Computed values

rVV10 run on TiSnS3Se (Pm, no. 6), at 2 gigapascals finished: minimum optical phonon frequency ω_min at the Γ point (imaginary modes negative) = -50.21 cm^-1
DFT-r2SCAN run on Pd-Al compound Pd3Al (Pm-3m, no. 221), at the lattice parameters of Pd3In finished: minimum optical phonon frequency ω_min at the Γ point (imaginary modes negative) = 90.80 cm^-1
MACE-MPA-0 (machine-learned potential) run on ordered K0.5Na0.5Mg0.25Zn0.75P (Fmm2, no. 42), +2% uniaxial deformation along [100] finished: minimum optical phonon frequency ω_min at the Γ point (imaginary modes negative) = 82.48 cm^-1
DFT-HSE06 run on Hf-W-Al compound Hf2WAl3 (R-3m, no. 166), -1.5% uniaxial deformation along [0001] finished: minimum optical phonon frequency ω_min at the Γ point (imaginary modes negative) = 106.6 cm^-1
DFT-PBEsol run on BeHg4SSe4 (R3m, no. 160) finished: minimum optical phonon frequency ω_min at the Γ point (imaginary modes negative) = 16.85 cm^-1
r2SCAN+D3(BJ) run on I2Br (C2, no. 5), +2% uniaxial deformation along [010] finished: minimum optical phonon frequency ω_min at the Γ point (imaginary modes negative) = 28.22 cm^-1
rev-vdW-DF2 run on nitrogen (P63/mmc, no. 194), under uniaxial strain of +4.5% in the [11-20] direction, other dimensions fixed finished: minimum optical phonon frequency ω_min at the Γ point (imaginary modes negative) = -53.20 cm^-1
DFT (LDA) run on PbSi3CGe3 (Amm2, no. 38) finished: minimum optical phonon frequency ω_min at the Γ point (imaginary modes negative) = 52.96 cm^-1
DFT-HSE06 run on Ru3Ga (Fm-3m), on the lattice of Fe3Ga finished: minimum optical phonon frequency ω_min at the Γ point (imaginary modes negative) = 222.6 cm^-1
DFT-PBEsol run on potassium tantalum arsenide (KTaAs2) (I-42d, no. 122), (001) biaxial strain, ε = -0.8% finished: minimum optical phonon frequency ω_min at the Γ point (imaginary modes negative) = 13.53 cm^-1
DFT-r2SCAN run on Ba2LaRuO6 (P-1), at 16 GPa (remark: not the ground state; doubtful: the cells may differ in a second way, such as a distortion that only some of them made, so their differences needn't come from the stated change) finished: minimum optical phonon frequency ω_min at the Γ point (imaginary modes negative) = 67.60 cm^-1
DFT-PBEsol run on NaCaAt3 (P63/mmc, no. 194) finished: minimum optical phonon frequency ω_min at the Γ point (imaginary modes negative) = -77.96 cm^-1, mean electronic dielectric constant ε∞ = 4.221, n_avg (long-wavelength limit, mean over directions) = 2.054, optical birefringence (extraordinary minus ordinary) = -0.043
MACE-MPA-0 (machine-learned potential) run on Ti2V (Cmcm) finished: minimum optical phonon frequency ω_min at the Γ point (imaginary modes negative) = 12.71 cm^-1
DFT-HSE06 run on calcium aluminum oxide (Ca3AlO) (Pm-3m, no. 221), under uniaxial strain of +1% in the [110] direction, other dimensions fixed finished: minimum optical phonon frequency ω_min at the Γ point (imaginary modes negative) = 150.7 cm^-1
DFT-PBEsol run on Heusler HfPd2Sn (Fm-3m, no. 225) finished: minimum optical phonon frequency ω_min at the Γ point (imaginary modes negative) = 91.99 cm^-1
HISS run on niobium titanium silicide (NbTiSi4) (C2/m, no. 12) finished: minimum optical phonon frequency ω_min at the Γ point (imaginary modes negative) = 184.7 cm^-1
DFT-PBEsol run on Sn2Ge5C (Cmm2), +0.8% biaxial strain in the (100) plane finished: minimum optical phonon frequency ω_min at the Γ point (imaginary modes negative) = 56.99 cm^-1
DFT-HSE06 run on Sn3Ge5 (P-43m) finished: minimum optical phonon frequency ω_min at the Γ point (imaginary modes negative) = 59.82 cm^-1
DFT-PBEsol run on ordered SrS0.2Se0.8 (I4/mmm, no. 139) finished: minimum optical phonon frequency ω_min at the Γ point (imaginary modes negative) = 42.60 cm^-1, mean electronic dielectric constant ε∞ = 5.285, n_avg (long-wavelength limit, mean over directions) = 2.299, optical birefringence (extraordinary minus ordinary) = -0.002
N12 run on RbB2NbO6 (R-3, no. 148), at the lattice parameters of KB2NbO6 finished: minimum optical phonon frequency ω_min at the Γ point (imaginary modes negative) = 89.01 cm^-1, mean electronic dielectric constant ε∞ = 3.561, n_avg (long-wavelength limit, mean over directions) = 1.887, optical birefringence (extraordinary minus ordinary) = -0.340; vs measured: unstrained RbB2NbO6 (phase not stated): refractive index = 1.777 (at 589 nm, middle principal value)
HSE06+D3 run on Mg2Al2S3Te2 (P-3m1, no. 164), at 3 gigapascals finished: minimum optical phonon frequency ω_min at the Γ point (imaginary modes negative) = 37.46 cm^-1
DFT-r2SCAN run on ordered Ge0.5Si3.5C (R3m, no. 160), at 6 gigapascals finished: minimum optical phonon frequency ω_min at the Γ point (imaginary modes negative) = 80.71 cm^-1
DFT-PBEsol run on Ti-Mo-Al compound Ti2MoAl5 (I4/mmm, no. 139) finished: minimum optical phonon frequency ω_min at the Γ point (imaginary modes negative) = 149.2 cm^-1
SevenNet-l3i5 (machine-learned potential) run on Sc-Zr-Al compound ScZrAl (P4/nmm, no. 129) finished: minimum optical phonon frequency ω_min at the Γ point (imaginary modes negative) = 68.74 cm^-1
PET-MAD-S 1.6 (machine-learned potential) run on Mo-Rh-Zn compound MoRh2Zn (P4/mmm, no. 123) finished: minimum optical phonon frequency ω_min at the Γ point (imaginary modes negative) = 130.4 cm^-1
DFT-r2SCAN run on LiCuGa2Se2S2 (C2, no. 5), (010) biaxial strain, ε = -2.4% finished: minimum optical phonon frequency ω_min at the Γ point (imaginary modes negative) = 75.01 cm^-1
DFT-r2SCAN run on Fe8Co2GaSn (I4/mmm) finished: minimum optical phonon frequency ω_min at the Γ point (imaginary modes negative) = 98.46 cm^-1
DFT-HSE06 run on Ba-Pt-Zn-Sn compound BaPtZn2Sn (I4mm, no. 107) finished: minimum optical phonon frequency ω_min at the Γ point (imaginary modes negative) = 47.69 cm^-1
DFT-PBEsol run on hcp cadmium metal, -2.25% uniaxial deformation along [11-20] finished: minimum optical phonon frequency ω_min at the Γ point (imaginary modes negative) = 38.44 cm^-1, electron-phonon coupling constant λ = 0.450, conduction-electron mean free path at 300 K = 15.88 nm; vs measured: unstrained Cd (hcp, P63/mmc): electron–phonon coupling constant = 0.38
r2SCAN+D3(BJ) run on 1T-hafnium diselenide, applied [1-100]–[0001] shear of +3% finished: minimum optical phonon frequency ω_min at the Γ point (imaginary modes negative) = 103.7 cm^-1
DFT-PBEsol run on Au-Cu-Sn compound Au2Cu2Sn (I4mm, no. 107) finished: minimum optical phonon frequency ω_min at the Γ point (imaginary modes negative) = 52.38 cm^-1
DFT-r2SCAN run on Na2MoO2S2 (C2/c, no. 15) finished: minimum optical phonon frequency ω_min at the Γ point (imaginary modes negative) = 42.49 cm^-1